Computed values

an O dangling bond (backed by one Ge) with F in place of the O near the interface of GeO2 on Ge(001) (5.0 Å into the amorphous GeO2 from interface 2) was studied in DFT-HSE06 (remark: one site in one model; shallow levels aren't counted), where its q for all E<sub>F</sub> within the Ge band gap equals 0.00 e. CH<sub>3</sub>CCHCCH<sub>2</sub>* dissociation to CH<sub>2</sub>CCHCCH<sub>2</sub>* + H* over Al-precovered, Al-terminated RuAl(100) (7.4 adatoms/nm²) (A = 1.07 nm²) was studied in rev-vdW-DF2, where its C-H bond length in the transition state (breaking bond) equals 1.62 Å, its rigid-slab imaginary frequency at the first-order saddle point, given as a positive number equals 953 cm⁻¹, its net atomic Bader charges summed over the adsorbate in the transition state equals -4.29 e and its zero-point energy correction to the forward activation energy equals -0.19 eV. Within r2SCAN + one-dimensional multiphonon theory with HSE06 coupling, a W dopant on an In site complexed with an O self-interstitial (W<sub>In</sub>–O<sub>i</sub>) in InGaZnO<sub>4</sub> (P2/m) (cation-ordered model, 6-fold O-coordinated In site, mean neighbour distance 2.19 Å, spin moment 1 μB at charge +2 and 0 μB at charge +1, higher-energy local minimum at charge +2) (remark: one charge is never the lowest (negative U); one charge would lose its carrier to a band; other routes probably dominate; such values missed their lab check badly, and real capture can be far faster) is found to have a direct NMP electron capture cross section, 300 K, charge state +2 of 9.1e-16 cm². Within r2SCAN+rVV10, the band of the Si-O stretch of O bonded to Hf and Si (mixed with the antisymmetric Hf-O stretch of O bonded to Hf and Si; the lower in wavenumber of 2 such; one mode per cell) at the reacting site after the step O-H* + O-HfCl3* → (O)2HfCl2* + HCl (earlier: HfCl4 binds at O-H and loses Cl as HCl) on Si(100)-(2×1):H,OH (one of each per dimer, OH at the same end of every dimer in a row) (simulation cell of 1.2 nm²) (remark: not checked against measurements; the product may have lower forms) is found to have an IR intensity per cell with the field normal to the surface of 0.5 km/mol. Within HSE06 ΔSCF on r2SCAN+rVV10 geometries, a surface Zn atom (bonded to 3 O, and to F of the adsorbate; 1.5 Å below the adsorbate-free surface's top heavy atom) beside intact adsorbed BF3 on hydroxylated w-ZnO(0001) with a bridging OH coverage of 5.6 nm⁻² (at a coverage of 0.92/nm²) (remark: its lab check passed, but had no case like this; the slab has an unscreened polarization field; the slab's own field lowers the top's lines by roughly 0.2 eV against the substrate's; a bond of the surface opens) is found to have a ΔBE(Zn 2p3/2) vs. the substrate peak of 0.45 eV. the reaction SiH3CH3* → CH3* + SiH3* on Ni/Si-terminated NiSi(111) precovered with 0.6 iPr-dad per nm² (1.54 nm² cell, iPr-dad: 1,4-diisopropyl-1,4-diazabutadiene) was studied in rev-vdW-DF2 (remark: this method missed its lab check on clean surfaces' barriers; a lower path, on which other bonds change too, may exist; the clean surface was searched harder than the layer; the clean surface's cell may differ in width; it binds differently on the clean surface), where its transition-state energy relative to that on the clean surface, both referenced to the gas phase equals 0.40 eV. Within DFT-r2SCAN, SiO<sub>2</sub> (P4<sub>1</sub>2<sub>1</sub>2) (α-cristobalite, uniaxial tension along [100], other stresses relaxed) is found to have an ε<sub>trans</sub> along [010] at ε<sub>axial</sub> = +38.8% of 3.5 %, an ε<sub>trans</sub> along [010] at ε<sub>axial</sub> = +39.4% of 3.1 %, an ε<sub>trans</sub> along [010] at ε<sub>axial</sub> = +40% of 2.6 %, an ε<sub>trans</sub> along [010] at ε<sub>axial</sub> = +40.6% of 2.3 %, an ε<sub>trans</sub> along [010] at ε<sub>axial</sub> = +41.2% of 1.8 % and an ε<sub>trans</sub> along [010] at ε<sub>axial</sub> = +42.5% of 1.2 %. bare m-HfO<sub>2</sub>(-111) with adsorbed SiH<sub>3</sub>Cl (coverage 0.76 per nm², reacted: split into SiH3 (on O) and Cl (on Hf), 1 Si-Cl bond opened) was studied in HSE06-D3//r2SCAN+rVV10 (remark: not checked against measurements; other products may be lower), where its adsorption energy with surface reaction, referenced to the gas-phase molecule (exothermic negative) equals -2.48 eV. Hf on Al's site next to a vacancy of Al in alpha-Al2O3 (R-3c) (charge -3, spin 1/2, about C1 symmetry, nucleus: Al with 6 O at 1.81 to 2.03 Å, 3.57 Å from the atom with the most spin) was studied in DD-PBE0 on HSE06 geometries (remark: the isotropic part lacks core polarization), where its a<sub>iso</sub>(²⁷Al) equals 23.9 MHz and its ²⁷Al anisotropic hyperfine constant b (A∥ = a + 2b) equals 1.09 MHz. Within DFT-HSE06, an Al dopant on an Y site complexed with an Al dopant on an Y site (Al<sub>Y</sub>–Al<sub>Y</sub>) in cubic Y<sub>2</sub>O<sub>3</sub> (Ia-3) (lowest-energy configuration for each charge state) (remark: the supercell may bias an open shell's anisotropy; unreliable, as a carrier is only weakly bound; not checked against measurements) is found to have a CTL (0/-1) referenced to the valence band edge, cell volume changed hydrostatically by +1.5% of 5.134 eV, a charge transition level ε(0/-1) relative to the VBM at +2% biaxial strain in the (001) plane, most favorable defect orientation of 5.124 eV and a defect level E(0/-1) − E<sub>v</sub> in the most stable orientation, uniaxially stressed along [110] to +1% strain of 5.194 eV. Within r2SCAN ΔSCF, a Sc dopant on a Mg site complexed with a Mg vacancy defect (Sc<sub>Mg</sub>–Vac<sub>Mg</sub>) in rock-salt MgO (charge -1, atom: O with 5 Mg at 1.98 to 2.05 Å, 2.2 Å from the defect) (remark: such values missed their lab check) is found to have a change in oxygen 1s binding energy from its perfect-crystal value of -1.15 eV, an initial-state O 1s binding-energy shift with respect to the pristine crystal of -1.23 eV and a final-state contribution to the O 1s core-level shift relative to the perfect crystal of 0.08 eV. Within RPBE//rev-vdW-DF2, N<sub>2</sub>O* → NO* + N* on Ru(0001) precovered with 2.9 tmm nm⁻² (1.02 nm² cell, tmm: trimethylenemethane) (remark: not checked against measurements) is found to have a reaction energy for separately adsorbed reactants and products of -2.06 eV. Within DFT-r2SCAN, a Ga atom (bonded to 4 O at 1.84 to 1.87 Å) in amorphous indium-gallium oxide (2:1 In:Ga) (quenched structure 3, no defects) (remark: such values missed their lab check; a learned potential made the glass) is found to have a ⁷¹Ga quadrupolar coupling constant C_Q of 17.8 MHz and an electric-field-gradient (EFG) asymmetry η of 0.46. the reactant complex of the gas-phase ligand exchange Ir(EtCp)(cod) + AlCl3 → Ir(cod)Cl + Al(EtCp)Cl2 (singlet; cod: 1,5-cyclooctadiene) was studied in ωB97X-D3(BJ), where its H-Al Mayer bond order (extra bond between the reactants) equals 0.15 and its Hirshfeld fragment charge (first reactant) equals 0.31 e. Within RPBE//r2SCAN+rVV10, the etch step (*Ge)2(*GeH)Ge(OH) + HF(g) + H2O(g) → (*Ge)2GeF(OH) + *GeH2 + H2O(g) (HF breaking the Ge-Ge dimer bond, with H2O as the proton's relay) on slab of Ge(100)-(2×1) with one OH and one H bonded to every dimer, OH lining one side of the row and H the other (at the Ge coordinated before reaction to one O (1.80 Å) and three Ge (2.44, 2.45, 2.51 Å), the 2.51 Å bond breaking, 1.28 nm² cell) (remark: r2SCAN+rVV10 missed its lab check on barriers; a higher saddle may lie on the way) is found to have an intrinsic activation barrier (referenced to the adsorbed reactants) of 1.97 eV, a transition-state energy relative to the separated reactants of 1.20 eV and a reverse barrier height measured from the adsorbed product state of 1.50 eV. Within transition-state theory on ωB97M-V//r2SCAN+rVV10, the reaction O-TiF3* + H2O → O-TiF2(OH)* + HF (co-reactant's ligand exchange; following O-H* + TiF4 → O-TiF3* + HF; the grafted Ti is bonded to one O and one OH of the surface) on hydroxylated anatase TiO2(001), with 4.7 terminal OH per nm² (1.28 nm² cell) (remark: r2SCAN+rVV10 missed its lab check on barriers; the products lie above the transition state) is found to have a base-10 logarithm of the per-site rate (s⁻¹, per free site) of barrier crossing from the gas at 1 Torr and 100 °C of -1.0, a base-10 logarithm of the per-site rate (s⁻¹, per free site) of barrier crossing from the gas at 1 Torr and 200 °C of -0.5, a base-10 logarithm of the per-site rate (s⁻¹, per free site) of barrier crossing from the gas at 1 Torr and 300 °C of -0.2, a base-10 logarithm of the per-site rate (s⁻¹, per free site) of barrier crossing from the gas at 1 Torr and 400 °C of 0.1, a log10(k/s⁻¹) from the adsorbed state at 100 °C of 1.3 and a log10(k/s⁻¹) from the adsorbed state at 200 °C of 3.5. Within ωB97X-D3(BJ), RuCl₄ + SiH₂I₂ → RuCl₃I + SiH₂ClI (gas-phase ligand exchange) is found to have a r(Si-I) for the reacting bond of reactant 2 of 2.41 Å, a MBO(Si–I) for the reacting bond in the second reactant of 1.18 and a Hirshfeld charge of the silicon atom in the second reactant of 0.24 e. Within DFT-r2SCAN, the 13 O atoms (those within 4 Å of the defect) at an O vacancy (charge 0; the missing O was bonded to 1 Ga and 3 Zn; nearest metals Ga at 1.5 Å, Zn at 1.6 Å, Zn at 2.7 Å, Zn at 2.8 Å and Zn at 3.1 Å) in amorphous gallium-zinc oxide (1:5 Ga:Zn) (remark: not checked against measurements; a learned potential made the glass) is found to have a mean initial-state ΔE<sub>B</sub>(O 1s) relative to the same atoms with no defect of -0.17 eV. Within ωB97M-V//ωB97X-D3(BJ), the vapor-phase conversion of BBr<sub>3</sub> and TiCl<sub>4</sub> into BBr<sub>2</sub>Cl and TiBrCl<sub>3</sub> by exchange of ligands is found to have an Eckart κ(T) for the highest transition state at T = 100 °C of 1, an Eckart κ(T) for the highest transition state at T = 200 °C of 1, an Eckart κ(T) for the highest transition state at T = 300 °C of 1 and an Eckart κ(T) for the highest transition state at T = 400 °C of 1. bare m-ZrO<sub>2</sub>(001) with adsorbed OH (molecularly adsorbed at 0.93 per nm²) was studied in r2SCAN+rVV10 (remark: the surface is metastable, as it has a lower form; a bond of the surface opens), where its Q<sub>Bader</sub>(adsorbate), net equals -0.69 e, its VL shift upon adsorption equals -0.03 eV and its adsorbate magnetic moment, Hirshfeld spin analysis, magnitude equals 0.05 Bohr magnetons. The band of the antisymmetric Al-N stretch of NH bonded to three Al (one mode per cell) at the reacting site before the step N-H* + MoO2Cl2 → N-MoO2Cl* + HCl on AlN(10-10) with NH<sub>2</sub> and H coadsorbed one per site on all first-layer Al and N atoms respectively (simulation cell of 0.9 nm²) was studied in DFT-PBEsol (remark: not checked against measurements; less sure, as it couples to atoms that were held), where its IR intensity per cell with the field normal to the surface equals 0.4 km/mol. the first transition state for Sc-N bond cleavage by F⁻ in the ScN cluster model Sc(OH)<sub>2</sub>(H<sub>2</sub>O)-NHSc(OH)<sub>2</sub>(H<sub>2</sub>O) in water (3 further explicit waters, etchant at 1 mol/L, a path on which the metal first binds the new group; at this point: Sc-F forms) was studied in ωB97M-V/SMD//B3LYP-D4, where its Wiberg bond index (WBI) for the incipient Sc–F bond equals 0.14. diffusion of the interstitial F along the (131) twin boundary in C54 TiSi2 (with a the shortest axis and c the longest) was studied in DFT-PBEsol (remark: not checked against measurements), where its E<sub>m</sub> along [10-1] equals 1.08 eV and its E<sub>m</sub> in the plane, perpendicular to [10-1] equals 1.29 eV. Within HISS + one-dimensional multiphonon theory with HSE06 coupling, a Bi dopant on an In site (Bi<sub>In</sub>) in ZB InP (total magnetic moment 0 μB for q = +2 and 1 μB for q = +1) (remark: from an extrapolated curve; other routes probably dominate; such values missed their lab check badly, and real capture can be far faster) is found to have a direct NMP electron capture cross section, 300 K, charge state +2 of 2.9e-23 cm². Within HSE06 on r2SCAN geometries, a Zn atom (bonded to 4 O; 2.45 Å from the defect) at interstitial H (charge -1; as a hydroxyl; nearest metals Zn at 2.4 Å, Zn at 2.5 Å, Zn at 2.6 Å, Zn at 2.6 Å and Ga at 3.2 Å) in amorphous gallium-zinc oxide (1:2 Ga:Zn) (remark: such values missed their lab check; a learned potential made the glass; metals trap two of the electrons, and in HSE06 such forms are almost never as stable as charge +1; includes a lasting rearrangement of the glass) is found to have a ⁶⁷Zn quadrupole coupling constant (C_Q) of -25.7 MHz. Within r2SCAN+rVV10, the band of the C-H stretch of CH bonded to three C (the lower in wavenumber of 2 such; one mode per cell) at the reacting site after the step C-H* + Hf(NMe2)4 → C-Hf(NMe2)3* + HNMe2 on (111)-oriented diamond with hydrogen termination (one H per topmost C) (simulation cell of 0.9 nm²) (remark: the product may have lower forms) is found to have an average bond length for the stretching mode of 1.112 Å and an interatomic force constant along the bond axis, from the Cartesian Hessian of 24.5 eV/Å². HfO<sub>2</sub>:(Al,H) in the polar Pca2₁ phase, 3.12% cation-site Al and 1.56% anion-site H (unstressed, disorder represented by a single Hf<sub>31</sub>AlO<sub>63</sub>H quasirandom cell) was studied in r2SCAN+rVV10 (remark: not checked against measurements), where its B<sub>H</sub> equals 221 GPa and its G<sub>H</sub> equals 117 GPa. the dissociation of adsorbed Hf(NH2)F2 into adsorbed Hf(NH)F2 and H on the Hf/N-terminated HfN(100) surface was studied in harmonic transition-state theory on r2SCAN+rVV10//rev-vdW-DF2 (remark: the same calculation in rev-vdW-DF2 missed its lab check on barriers; the barrier may be too low, as DFT didn't follow the whole path), where its log10(k<sub>f</sub>/s⁻¹) at 200 °C equals 5.5, its log10(k<sub>f</sub>/s⁻¹) at 300 °C equals 6.8, its log10(k<sub>f</sub>/s⁻¹) at 400 °C equals 7.7 and its 300 °C reverse rate constant per site at unit coverages, log10(k/s⁻¹) equals 2.2. Within HISS, an O vacancy near the interface of orthorhombic HfO2(100) on amorphous Al2O3 (1.0 Å into the amorphous Al2O3 from interface 2, at a site bonded to 2 Al + 1 Hf) (remark: one site in one model; a lower structure may be missing; the same calculation in HSE06 missed its lab check) is found to have an effective electron correlation energy, U_eff, of the defect in charge state +1 of 0.46 eV. Within DFT-r2SCAN, a Zn atom (bonded to 4 O; 2.52 Å from the defect) at interstitial H (charge +1; as a hydroxyl; nearest metals Zn at 2.5 Å, Ga at 2.7 Å, In at 2.8 Å, Zn at 3.0 Å and Zn at 3.1 Å) in a-InGaZnO (In:Ga:Zn = 1:3:6) (remark: not checked against measurements; a learned potential made the glass; without the cell's charged background, about 0.2 eV higher per unit of positive charge; with the core hole its sign may differ) is found to have an initial-state zinc 1s core-electron binding energy minus its mean value in the film without defects of -0.05 eV and a Zn 1s binding energy shift without final-state effects, relative to the same atom in the absence of the defect of -0.03 eV. Within a collision-limit estimate on CCSD(T)//PBE0-D3(BJ), the gas-phase reaction MgCp(NMe2) → MgCp + NMe2 (remark: not checked against measurements) is found to have a log10 of the upper-bound first-order rate constant (s⁻¹) in the high-pressure limit at 200 °C of -13.5, a log10 of the upper-bound first-order rate constant (s⁻¹) in the high-pressure limit at 300 °C of -8.0 and a log10 of the upper-bound first-order rate constant (s⁻¹) in the high-pressure limit at 400 °C of -4.1. Within HSE06-D3(BJ) on r2SCAN+rVV10 geometries, one Br atom on free-standing monolayer 1H-MoS<sub>2</sub> with two S vacancies, one in each face and as close as they can be (landing-site geometry) is found to have a total magnetization of 1 Bohr magnetons, a size of the largest atomic magnetic moment antiparallel to the main moment, integrated over its PAW sphere of 0.30 Bohr magnetons, a largest local magnetic moment (magnitude, within the PAW sphere) of 0.63 Bohr magnetons and a calculated Γ–Γ electronic gap with 79 membrane atoms per supercell of 1.28 eV.